Simulation summary

GFN1-xTB (tight binding) run on PtSSe, sheet finished: calculated lowest direct bandgap = 1.375 eV
PBEsol+SOC run on TaVMoSi₆ (P2) finished: density of electronic states g(E) within roughly 0.2 eV on either side of the Fermi level = 0.406 states/eV per atom
PBE run on TaNbCN (C2) finished: volume = 11.2 Å³ per atom
mBJ run on BaSnF6 (R-3), +1.5% biaxial strain in the (0001) plane, other dimensions held finished: calculated bandgap = 7.72 eV
MACE-MPA-0 (machine-learned potential) run on InGaAlAs₃ (P3m1), -1.5% (0001) biaxial strain finished: strain energy = 4.819 meV atom⁻¹, average in-plane normal stress (+ tensile, − compressive) = -2.064 GPa
PET-MAD-S 1.6 (machine-learned potential) run on hexagonal alpha-Al₂S₃, +1% (0001) biaxial strain finished: strain energy = 0.962 meV atom⁻¹, average in-plane normal stress (+ tensile, − compressive) = 0.702 GPa
PBE run on SrPbO2 (P4/mmm) finished: elastic tensor component C13 = 49.03 GPa, elastic tensor component C33 = 164.9 GPa, elastic tensor component C44 = 42.76 GPa, νH = 0.265, speed of sound (longitudinal, polycrystalline) = 4.496 km/s, polycrystalline shear wave velocity = 2.543 km/s
r2SCAN run on HfTiO₄ (P-3m1), in the unit cell of HfSiO₄ finished: average electron effective mass = 0.91 m₀